First-principles data

tetragonal PtS (space group P4_2/m) / r2SCAN+rVV10 / ΔHf: -0.50 eV per atom [observed: PtS (cooperite, P42/mmc): formation enthalpy = -81.6 kJ/mol, or -0.423 eV/atom]
tetragonal Pt3Ag (space group I4/mmm) / DFT (r2SCAN) / ΔHf: 0.04 eV per atom
monoclinic NaMn4O8 (space group C2/m) / DFT (r2SCAN) / calculated VBM–CBM gap: 0.17 eV
cubic CuCl (space group Pa-3) / DFT (r2SCAN) / ρ_calc: 4.76 g/cm3 / cohesive energy: 3.13 eV per atom [observed: CuCl (F-43m): cohesive energy = 3.16 eV per atom (heats of formation); CuCl (nantokite, F-43m): density = 4.14 g/cm³ (measured specific gravity)]
orthorhombic Cs2Co2O5 (space group Cmce) / r2SCAN+U / total magnetic moment per atom: 0.00 μB per atom
orthorhombic MnMoO4 (space group Cmmm) / r2SCAN+U / maximum local magnetic moment: 3.36 μB / μ_0M_s: 0.91 T / energy of the lowest non-ferromagnetic order relative to the ferromagnetic state: 34 meV per magnetic atom
Ag2TeBr6 (space group R-3) / r2SCAN+D4 / V/N: 29.6 Å3/atom
orthorhombic La3W2N7 (space group Fmm2) / r2SCANh / calculated direct band gap: 2.16 eV / ρ_calc: 8.79 g/cm3